First-principles data

fergusonite DyNbO$_4$, (010) surface plane, 10.9 Å thick film
functional: PBEsol
surface energy: 1.29 J/m²